DFT results

abstraction SiH$_{2}$I$_{2}$(g) + H(g) → SiHI$_{2}$(g) + H$_{2}$(g) / transition-state theory with Eckart tunneling on r²SCAN-D4//ωB97X-D3(BJ) / log10 of the rate constant in cm³ molecule⁻¹ s⁻¹ (100 °C, high-pressure limit): -8.9 / log10 of the rate constant in cm³ molecule⁻¹ s⁻¹ (200 °C, high-pressure limit): -9.0 / log10 of the rate constant in cm³ molecule⁻¹ s⁻¹ (300 °C, high-pressure limit): -9.1 / log10 of the rate constant in cm³ molecule⁻¹ s⁻¹ (400 °C, high-pressure limit): -9.1
β-Si$_{3}$N$_{4}$, substitutional germanium on the nitrogen site, N site, CN = 3 (Si), d$_{avg}$ = 1.73 Å, M = 0 μB (q = +1), 1 μB (q = 0) / HSE06 (remark: one charge is never the lowest (negative U)) / transition level above valence band (+1/0): 3.45 eV / transition level below conduction band (+1/0): 2.31 eV
gaseous Co(CO)2(NO), name: dicarbonyl(nitrosyl)cobalt / binary-encounter-Bethe (BEB) theory on Hartree-Fock orbitals with an ωB97M-V threshold (remark: not checked against measurements; its ionization threshold is unsure; Hartree-Fock's electronic state may differ from DFT's; spin-contaminated) / electron-impact ionization rate coefficient (Maxwellian electrons, kT = 2 eV): 2.4e-16 m³/s / electron-impact ionization rate coefficient (Maxwellian electrons, kT = 3 eV): 1.5e-15 m³/s / electron-impact ionization rate coefficient (Maxwellian electrons, kT = 5 eV): 9.2e-15 m³/s / electron-impact ionization rate coefficient (Maxwellian electrons, kT = 10 eV): 5.2e-14 m³/s
gaseous Co(acac)2⁻, triplet, anion of: bis(acetylacetonato)cobalt / r²SCAN-D4//ωB97X-D3(BJ) (remark: a ground state's spin is unsure) / electronic energy of the quintet relative to the triplet: 0.28 eV
bare Ir(111) surface, O atom (bonded to S) of intact adsorbed SO2, coverage 0.98 × 10¹⁴ cm⁻² / RPBE ΔSCF on r²SCAN+rVV10 geometries (remark: not checked against measurements) / core-level O 1s binding-energy shift (relative to O bonded to S in gaseous SO2, after adding the adsorbate-free surface's work function): -4.35 eV
wurtzite AlN with B on 25% of the cation sites, stress-free, one quasi-random Al36B12N48 cell, uniform polarization reversal through the layered hexagonal structure / r2SCAN (remark: the same calculation in r2SCAN+rVV10 missed its lab check; real films switch at far lower fields) / intrinsic coercive field from the path's steepest slope (forward): 29.2 MV/cm / intrinsic coercive field from the path's steepest slope (backward): 32.6 MV/cm
amorphous SiO$_{2}$ surface with an OH density of 4.1 nm⁻², reaction CoCp(CO)2 → Co(C5H5)(CO)* + CO (CoCp(CO)2 = dicarbonyl(cyclopentadienyl)cobalt), 1.45 nm² slab cell, gas phase at 10 Pa / transition-state theory on HSE06-D3(BJ)//r²SCAN+rVV10 (remark: r2SCAN+rVV10 missed its lab check on sticking probabilities; one patch of a glass that a learned potential made; the slab has a lower form; with estimated vibrations) / log10 of the net rate per site in s⁻¹, ignoring competing reactions (150 °C): -13.6 / log10 of the net rate per site in s⁻¹, ignoring competing reactions (250 °C): -11.0 / log10 of the net rate per site in s⁻¹, ignoring competing reactions (350 °C): -9.3 / log10 of the net rate per site in s⁻¹, ignoring competing reactions (450 °C): -8.0
non-crystalline In–Ga–Zn oxide with [In]:[Ga]:[Zn] = 2:1:2, Ga atom (bonded to 4 O; 3.27 Å from the defect) at interstitial H (charge -1; as a hydroxyl; nearest metals Ga at 2.3 Å, In at 2.4 Å, In at 2.6 Å, Zn at 2.7 Å and In at 2.9 Å) / LAK on r²SCAN geometries (remark: such values missed their lab check; a learned potential made the glass; metals trap two of the electrons, and in HSE06 such forms are almost never as stable as charge +1; the sign means little, as η is near 1) / quadrupole coupling C_Q of ⁷¹Ga: -24.9 MHz
wurtzite Al0.83Sc0.17N with Y on 2.08% of the cation sites, stress-free, one quasi-random Al39Sc8YN48 cell / HSE06 (remark: the same calculation in r2SCAN+rVV10 missed its lab check) / optical permittivity perpendicular to c: 4.51 / optical permittivity along c: 4.68
nitrogen vacancy (V_N) in the vicinity of the Si$_{3}$N$_{4}$/Si(001) interface, 2.3 Å deep in the a-Si$_{3}$N$_{4}$ layer measured from interface 2, bonded to 3 Si / HSE06 (remark: one site in one model; this method missed its lab check) / isotropic Si-29 hyperfine coupling of the atom with the most spin (charge state 0): -217.2 MHz
a shorted capacitor of wurtzite Al0.67Sc0.33N (0001) on Pt(111) and under Al(111), 8 cation planes thick, ordered alloy with zigzag chains of the rarer cation, fcc Pt and fcc Al strained to fit the film, abrupt single-domain model, polarized away from the top interface / RPBE on r²SCAN+rVV10 geometries (remark: the same calculation in HSE06 missed its lab check; an electrode reconstructed) / electron barrier (interface that the polarization points away from): 0.95 eV / electron barrier (interface that the polarization points toward): 2.03 eV / hole barrier (interface that the polarization points away from): 2.17 eV / hole barrier (interface that the polarization points toward): 1.09 eV
GaN (P6$_{3}$mc, no. 186), cleavage along the (10-10) plane, wurtzite phase, interplanar distance 1.84 Å at the cut, each surface terminated by Ga and N / HSE06 on r²SCAN geometries (remark: not checked against measurements) / relaxed work of separation (both faces together, in the 1×1 cell): 3.57 J/m²
an isolated pair of neutral Sr and Pt atoms, lowest electronic state found, relative to the separate atoms / scalar-relativistic ωB97M-V (remark: not checked against measurements) / interaction energy (0.8 Å apart): 640.9 eV / interaction energy (0.9 Å apart): 388.7 eV / interaction energy (1 Å apart): 238.0 eV
the gas-phase ion-pair formation e⁻ + CuCl(OH2) → CuCl⁻ + H2O⁺ + e⁻ / ωB97M-V//ωB97X-D3(BJ) (remark: not checked against measurements) / thermochemical threshold energy at 0 K: 12.34 eV
free-standing Hf$_{0.5}$Zr$_{0.5}$O$_{2}$ slab (parent phase: polar orthorhombic Pca21, orientation: (011), cation layers: 8), polar axis c, Hf and Zr in alternate planes, with 1 × (O replaced by N on the positive face and O replaced by F on the negative face) per 37 Å² cell / one-shot HSE06 on r²SCAN+rVV10 orbitals and geometries (remark: not checked against measurements) / surface energy (mean of both faces, relative to the crystal and free HF and NH3 and H2O at 0 K): 1.64 J/m2 / energy relative to the bulk monoclinic (P21/c) phase and free HF and NH3 and H2O at 0 K: 545.9 meV per cation / energy of the crystal that it was cut from relative to the bulk monoclinic (P21/c) phase: 66.1 meV per cation
ZrB$_{2}$ (P6/mmm, no. 191), cobalt interstitial migration / HSE06 on r²SCAN geometries (remark: not checked against measurements; a hybrid on so coarse a k-mesh is unreliable in a metal) / migration barrier (within the (001) plane): 1.50 eV